Task: estimate the r2SCAN result for a Ga atom (with a share of the trapped electrons; neighbours O at 1.88, 1.94 and 1.97 Å; nearest metal Zn at 2.44 Å; 1.76 Å from the defect) at an O vacancy (charge 0; the missing O was bonded to 1 In, 1 Ga and 2 Zn; nearest metals Zn at 1.7 Å, Ga at 1.8 Å, Zn at 2.3 Å, In at 2.4 Å and Zn at 2.9 Å) in amorphous InGaZnO4 cooled from the melt at 3 K/ps (remark: not checked against measurements; a learned potential made the glass; with the core hole its sign may differ).
Answer: ΔEB(Ga 1s, initial state) with respect to the pristine-film Ga average 0.38 eV and defect-induced initial-state shift in the Ga 1s binding energy of the same atom 0.21 eV